monoclinic NbO4Y (001) surface (No. 13), 5.3 Å film by HSE06@PBE → conduction band minimum below the vacuum level 2.52 eV
monoclinic MoS6W2 (No. 8), nanosheet, 1 layer by PBE+D3(BJ) → E_f -0.89 eV atom⁻¹
orthorhombic CuHf2LiSe5 (No. 63), nanosheet, 1 layer by MACE-MPA-0+D3(BJ) (machine-learned potential) → cleaving energy 0.64 J m-2
rhombohedral ordered Mg0.5Hg0.5Se (11-20) surface (No. 160), 10.7 Å film by DFT (PBEsol) → conduction band minimum below the vacuum level 4.54 eV